Relaxed structures from a DFT study of interstitial H near the interface of Al2O3 on In-terminated InAs(001)

They can include metastable forms and reference structures, such as a clean host or a free molecule. Learned potentials proposed many of the starting structures, and made any amorphous part.

A periodic cell (Al124As80H5In96O208, charge -1), relaxed in HSE06:
513
Lattice="12.2171 12.2171 0 -12.2171 12.2171 0 -0.1269 -0.2775 28.9809" pbc="T T T"
In 3.297 5.464 0.027
In 3.294 17.693 0.024
In -9.528 12.393 0.321
In 2.686 12.388 0.317
In -5.898 8.771 0.494
In 6.324 8.762 0.495
In -0.269 9.018 0.532
In -0.261 21.238 0.539
In -3.274 6.145 0.576
In -2.935 11.797 0.646
In 9.286 11.788 0.646
In -6.071 15.245 0.638
In 6.146 15.243 0.63
In -3.277 18.357 0.582
As 1.412 4.198 1.458
As 1.412 16.419 1.457
As 4.472 7.328 1.647
As 4.454 19.561 1.639
As 1.465 10.581 1.791
As 1.465 22.807 1.805
As 10.753 13.541 1.891
As -1.472 13.563 1.888
As -7.82 13.708 1.865
As 4.399 13.703 1.857
As -4.795 10.606 1.992
As 7.427 10.597 1.996
As -1.589 7.413 2.099
As 7.544 16.807 2.142
As -1.585 19.627 2.098
As -4.679 16.809 2.156
In 3.023 8.961 3.206
In 3.02 21.194 3.226
In 0.077 5.798 3.254
In 2.871 15.224 3.343
In 0.081 18.014 3.252
In 2.866 3.007 3.356
In -3.168 9.042 3.428
In 0.026 12.08 3.438
In -6.312 12.157 3.433
In 5.907 12.154 3.427
In -3.066 15.135 3.372
In 9.161 15.127 3.35
In -3.161 21.253 3.431
In 5.892 6.051 3.52
In 5.89 18.276 3.485
In 0.031 24.297 3.473
As 1.54 7.422 4.78
As 1.509 19.657 4.796
As -1.494 4.375 4.865
As -4.732 7.553 4.934
As -7.751 10.499 4.879
As 4.459 10.496 4.86
As -1.597 10.589 4.888
As -4.656 13.62 4.881
As 1.49 13.64 4.942
As 7.563 13.624 4.866
As -1.504 16.625 4.881
As 4.413 16.669 4.938
As -1.585 22.772 4.915
As 4.386 4.463 4.965
As 7.52 7.542 4.957
As -10.741 13.664 4.971
In -3.126 5.936 6.266
In -0.039 8.969 6.268
In -9.223 12.071 6.415
In -3.169 12.056 6.444
In 2.988 12.051 6.415
In 9.08 12.086 6.416
In -6.21 15.139 6.399
In 6.032 15.148 6.403
In -3.112 18.164 6.352
In -0.051 21.172 6.358
In -0.028 2.964 6.537
In 2.883 5.954 6.545
In -6.166 9.093 6.493
In 6.022 9.064 6.462
In -0.078 15.105 6.468
In 2.956 18.222 6.477
As -1.611 7.472 7.733
As 1.433 10.512 7.879
As -7.71 13.601 7.949
As 4.527 13.583 7.928
As 10.594 13.609 7.945
As -4.653 16.665 7.904
As 7.583 16.676 7.895
As -1.602 19.674 7.912
As 1.441 22.746 7.894
As 4.532 7.492 7.955
As -4.609 10.531 8.048
As 7.552 10.586 7.978
As -1.636 13.6 7.954
As 1.436 16.65 7.976
As 4.536 19.723 7.966
As 1.286 4.582 8.136
In 2.919 2.953 9.402
In -9.196 9.078 9.431
In 3.044 9.087 9.417
In -0.091 12.042 9.416
In -3.132 21.212 9.44
In -0.094 24.27 9.426
In -2.999 8.854 9.511
In -6.165 12.101 9.497
In 6.039 12.113 9.528
In -3.162 15.142 9.466
In 2.983 15.102 9.454
In 9.051 15.123 9.461
In -0.138 18.127 9.489
In -6.171 18.161 9.484
In 6.049 18.154 9.478
In -0.455 6.23 9.768
H -1.602 7.406 10.752
As 1.493 19.688 10.842
As 1.584 7.484 10.859
As 1.431 1.372 10.958
As -4.668 7.451 11.018
As -1.58 10.547 10.963
As -7.731 10.609 11.02
As 4.486 10.611 11.029
As 1.42 13.583 10.963
As -4.664 13.66 11.04
As 7.543 13.663 11.048
As -7.685 16.566 10.976
As 4.53 16.58 10.987
As -4.632 19.683 11.005
As -1.604 22.75 10.952
As -1.673 4.28 11.121
As -1.65 16.598 11.072
In 0.027 8.953 12.321
In 0.023 21.213 12.349
In 2.989 5.926 12.399
In 2.958 18.159 12.387
In -6.207 9.007 12.48
In 6.024 9.008 12.484
In -3.104 12.086 12.466
In 9.106 12.089 12.475
In -9.247 12.178 12.541
In -0.106 2.758 12.59
In -3.076 5.991 12.565
In 2.957 12.17 12.562
In -0.118 15.015 12.566
In -6.205 15.121 12.633
In -3.121 18.192 12.606
In 6.02 15.14 12.654
As -1.375 7.491 13.916
As 4.398 7.502 13.914
As -4.721 10.64 13.926
As 7.492 10.646 13.935
As -1.39 19.709 13.893
As 4.374 19.723 13.908
As 1.435 4.424 13.968
As 1.42 10.541 13.957
As 1.437 16.642 13.964
As 1.424 22.776 13.957
As -4.745 4.545 14.193
As -1.557 13.427 14.187
As 10.648 13.416 14.209
As -7.758 13.604 14.213
As 4.457 13.608 14.212
As -4.753 16.736 14.193
In -2.999 9.141 15.154
In 9.211 9.142 15.155
In -3.447 14.785 15.37
In 8.752 14.8 15.371
In 3.172 3.285 15.529
In 0.004 5.939 15.538
In -9.273 9.142 15.519
In 2.952 9.147 15.518
In 3.171 15.498 15.531
In 0.005 18.16 15.524
In 5.732 6.004 15.623
In 5.722 18.215 15.612
H -3.962 7.699 15.663
In -0.18 11.641 15.698
In -6.323 11.87 15.7
In 5.885 11.879 15.707
H -3.964 19.914 15.657
In -0.198 23.856 15.706
O -5.015 13.532 16.006
O 7.197 13.532 16.012
O -7.477 10.078 16.122
O 4.748 10.081 16.129
O -1.226 9.908 16.269
O -1.224 22.108 16.264
O 4.011 5.011 16.498
O 3.999 17.229 16.492
O -1.299 5.127 16.794
O -1.309 17.346 16.765
O -5.835 7.533 16.91
O 6.39 7.533 16.925
O 1.395 6.709 16.989
O 1.387 18.928 16.985
O 3.772 7.703 17.146
O 3.763 19.919 17.149
Al -7.053 8.749 17.212
Al 5.17 8.751 17.217
O -11.056 12.285 17.223
O 1.166 12.287 17.229
O 2.387 2.607 17.347
O -3.908 9.796 17.267
O 8.323 9.79 17.277
O 2.384 14.828 17.349
O -3.292 14.864 17.417
O 8.921 14.864 17.42
O 1.744 9.626 17.48
O 1.742 21.844 17.475
Al 3.034 6.097 17.568
O -2.474 7.719 17.613
Al -4.264 8.056 17.574
Al 7.958 8.054 17.589
Al 3.027 18.313 17.564
O -2.473 19.928 17.61
O -0.757 1.802 17.812
O -4.047 5.324 17.837
Al -2.408 5.947 17.77
Al -4.956 13.559 17.772
Al 7.262 13.562 17.777
O -0.757 14.02 17.81
O -4.052 17.535 17.821
Al -2.412 18.155 17.757
Al 0.923 1.679 17.936
Al -1.485 9.189 17.85
O -6.207 12.277 17.926
O 6.011 12.279 17.935
Al 0.922 13.897 17.938
Al -1.493 21.403 17.85
Al 1.338 8.07 18.13
Al 1.334 20.289 18.128
Al -10.369 11.144 18.378
Al 1.85 11.143 18.382
O -3.557 12.664 18.445
Al -3.551 10.941 18.53
Al 8.668 10.944 18.535
O 8.66 12.666 18.451
Al -4.004 3.764 18.571
O -6.525 9.615 18.607
O 5.705 9.615 18.61
Al -4.005 15.98 18.566
Al -2.238 13.963 18.711
Al 9.98 13.965 18.713
O -5.494 14.99 18.738
O 6.724 14.992 18.743
O -1.793 10.652 18.809
O 10.428 10.656 18.806
O -0.218 8.451 18.909
O -8.8 11.477 18.91
O 3.42 11.47 18.914
O 2.613 17.099 18.949
O -0.222 20.671 18.907
Al 2.933 3.138 18.965
O 2.618 4.878 18.951
Al -7.125 11.229 18.98
Al 5.096 11.227 18.986
Al 2.93 15.359 18.968
O 2.42 7.358 19.324
O -4.667 7.71 19.304
O 7.563 7.7 19.319
O 2.41 19.579 19.326
O -6.678 17.335 19.437
O 5.537 17.337 19.438
O -2.185 5.897 19.513
O -2.196 18.1 19.501
O 1.593 2.134 19.6
O 1.59 14.353 19.602
O -3.009 3.036 19.86
Al -5.834 6.505 19.901
Al 6.38 6.503 19.907
O -11.44 11.537 19.873
O 0.777 11.535 19.875
O -3.014 15.249 19.857
O -4.191 10.223 19.957
O 8.029 10.221 19.96
O -7.988 14.861 20.086
O 4.227 14.863 20.088
Al -6.416 15.75 20.052
Al 5.8 15.753 20.055
Al -5.654 9.156 20.188
Al 6.566 9.157 20.197
Al -1.033 11.511 20.153
Al 11.185 11.513 20.152
O 0.235 6.182 20.348
O -1.608 13.152 20.307
O 10.609 13.153 20.31
O 0.227 18.4 20.345
Al 1.947 5.707 20.417
O -6.951 7.818 20.355
O 5.268 7.819 20.354
Al 1.941 17.929 20.415
O -0.676 3.395 20.5
O -0.68 15.614 20.494
Al 3.559 20.131 20.55
Al -1.078 5.043 20.559
Al -0.583 7.822 20.561
Al 3.561 7.914 20.553
Al -1.086 17.261 20.555
Al -0.582 20.042 20.56
O -6.681 10.795 20.756
O 5.537 10.792 20.761
Al -3.15 18.837 20.847
Al -3.14 6.613 20.866
Al 0.833 2.804 21.042
O -2.325 8.163 20.969
Al 0.827 15.022 21.042
O -2.324 20.382 20.96
O -9.24 9.425 21.233
O 2.977 9.423 21.236
O -4.747 6.079 21.253
O -4.751 18.295 21.257
Al -2.125 2.393 21.368
Al -3.299 9.737 21.428
Al 8.921 9.738 21.431
Al -10.687 12.169 21.404
Al 1.53 12.168 21.405
Al -2.127 14.609 21.364
O 3.103 6.507 21.502
O -1.622 10.542 21.524
O 10.597 10.542 21.523
O 3.101 18.724 21.5
O 1.715 4.237 21.572
O -8.932 12.316 21.612
O 3.285 12.315 21.613
Al -7.992 13.87 21.641
Al 4.225 13.87 21.642
O -5.523 15.8 21.582
O 6.694 15.802 21.583
O 1.709 16.457 21.57
O -6.296 13.309 21.66
O 5.921 13.309 21.663
O -2.097 5.523 21.895
O -4.868 8.81 21.93
O 7.353 8.809 21.935
Al -8.139 10.668 21.913
Al 4.078 10.667 21.919
O -2.104 17.749 21.888
O 0.294 8.288 21.958
O 0.296 20.507 21.957
O 0.824 1.407 22.105
O 0.823 13.623 22.103
Al -5.626 11.742 22.234
Al 6.592 11.743 22.239
O -3.952 11.167 22.349
O -3.454 13.89 22.344
O 8.765 13.891 22.346
O 8.267 11.168 22.35
O 0.84 23.161 22.448
Al 1.653 9.344 22.5
O 0.841 10.942 22.451
Al 1.655 21.564 22.499
Al -5.145 14.394 22.611
Al 7.073 14.396 22.613
Al -5.131 5.146 22.721
Al -5.131 17.363 22.722
O -1.243 2.977 22.941
O -8.387 14.927 22.931
O 3.829 14.927 22.932
O -1.242 15.191 22.933
O 5.283 5.168 23.003
Al 4.038 6.408 22.967
O 5.283 17.386 23.003
Al 4.037 18.625 22.964
Al -0.799 10.772 23.089
Al -0.797 22.991 23.089
O -7.389 7.915 23.163
O 4.831 7.916 23.16
O -6.864 10.939 23.159
O 5.355 10.939 23.163
Al 1.51 4.588 23.356
O 0.139 5.621 23.421
Al -5.681 8.157 23.379
Al 6.539 8.156 23.383
Al -3.243 12.417 23.444
Al 8.975 12.418 23.446
Al 1.505 16.807 23.353
O 0.134 17.841 23.418
O -3.762 4.338 23.528
O -1.371 12.435 23.5
O 10.847 12.436 23.501
O -3.759 16.557 23.525
Al -0.152 1.704 23.648
Al -1.765 4.964 23.6
O -9.209 10.408 23.591
O 3.01 10.409 23.594
Al -0.155 13.92 23.644
Al -1.77 17.192 23.594
Al 0.023 7.443 23.8
O 1.788 8.24 23.828
O -5.063 12.801 23.787
O 7.156 12.802 23.79
Al 0.022 19.664 23.798
O 1.787 20.458 23.827
Al -7.427 15.951 23.919
Al 4.79 15.951 23.918
O 2.852 5.579 24.047
O -4.981 6.626 23.965
O 2.849 17.797 24.045
O -4.982 18.841 23.97
O -0.72 9.385 24.168
O -5.878 15.069 24.182
O 6.338 15.069 24.184
O -0.718 21.604 24.166
O 1.077 3.144 24.266
O -1.734 6.739 24.293
O 1.074 15.362 24.263
O -1.737 18.964 24.289
Al -7.955 11.312 24.439
Al 4.265 11.311 24.443
O -5.644 9.09 24.958
O 6.573 9.088 24.962
O -3.285 11.346 24.953
O 8.932 11.344 24.954
Al -3.88 3.635 25.132
Al 2.657 9.186 25.06
O -7.734 12.899 25.05
O 4.489 12.899 25.052
Al -3.876 15.853 25.13
Al 2.657 21.404 25.058
O 0.61 0.915 25.239
O 0.61 13.131 25.236
O -2.147 4.159 25.344
Al -5.725 13.506 25.33
Al 6.491 13.506 25.332
O -2.144 16.38 25.335
Al -4.727 10.472 25.533
Al 7.491 10.47 25.537
O 4.495 16.729 25.549
O 4.499 4.511 25.55
Al 3.433 5.966 25.731
O 0.395 7.547 25.684
Al 3.43 18.185 25.727
O 0.394 19.764 25.682
Al -4.907 6.401 25.755
O 3.559 7.77 25.765
O -8.006 10.159 25.773
O 4.212 10.158 25.777
Al -4.907 18.616 25.759
O 3.557 19.988 25.765
Al 1.31 2.468 25.871
Al -0.235 9.283 25.891
O -4.038 14.235 25.898
O 8.177 14.234 25.902
Al 1.312 14.684 25.866
Al -0.234 21.501 25.89
Al -1.774 6.897 26.018
O 1.43 10.171 25.996
Al -1.775 19.116 26.015
O 1.431 22.388 25.995
Al -7.02 8.447 26.149
O -4.968 4.628 26.163
Al 5.198 8.446 26.154
O -5.768 11.737 26.216
O 6.449 11.735 26.219
O -4.966 16.843 26.162
O -0.836 10.931 26.424
Al -11.542 11.794 26.415
Al 0.673 11.794 26.413
O -0.835 23.149 26.425
O -6.407 6.859 26.495
O 5.811 6.859 26.501
O -3.477 7.093 26.488
O -3.477 19.309 26.49
Al -2.52 11.18 26.554
Al 9.699 11.177 26.555
Al -8.116 13.596 26.624
Al 4.102 13.596 26.625
O -6.58 14.454 26.697
O 5.637 14.457 26.701
O -9.456 14.579 26.727
O 2.761 14.576 26.724
Al -6.553 16.245 26.769
Al 5.66 16.249 26.769
Al -1.305 4.044 26.869
O -1.496 8.44 26.901
O -3.787 9.959 26.923
O 8.431 9.957 26.927
Al -1.3 16.262 26.858
O -1.497 20.659 26.895
O 0.198 3.151 27.023
O -0.799 5.727 27.047
O 0.203 15.37 27.019
O -0.802 17.946 27.046
O 2.318 5.682 27.074
Al -7.104 10.977 27.103
Al 5.115 10.976 27.108
O 2.314 17.9 27.071
Al 0.769 6.622 27.159
Al 0.766 18.841 27.158
Al -3.495 14.022 27.611
Al 8.723 14.016 27.616
Al -3.11 8.564 27.748
O -6.705 9.395 27.707
O 5.513 9.393 27.713
O -8.169 12.18 27.746
O 4.048 12.18 27.746
O -2.758 12.423 27.72
O 9.46 12.418 27.722
Al -3.106 20.778 27.75
O -2.13 2.883 27.923
O -2.13 15.105 27.91
O -11.253 12.581 27.998
O 0.96 12.583 27.996
H -3.042 5.042 28.112
H -3.053 17.251 28.119
O -7.201 16.477 28.397
O 5.011 16.481 28.396
O 0.947 7.6 28.539
O 0.947 19.819 28.538
In -0.245 2.072 28.817
O -4.679 13.913 28.84
O 7.536 13.902 28.842
In -0.251 14.291 28.809
O -4.199 7.735 28.922
O -4.193 19.95 28.926
O -2.181 9.723 28.961
O -2.175 21.933 28.963
